* MoF6* on CH3-precovered Mo(110), 5.3 CH3 nm⁻², 1.12 nm² cell: rev-vdW-DF2 d_min(Mo_ads-Mo_surf) 2.81 Å, nearest surface Mo distance from adsorbate F 2.08 Å, longest molybdenum-fluorine bond length in the adsorbate 2.25 Å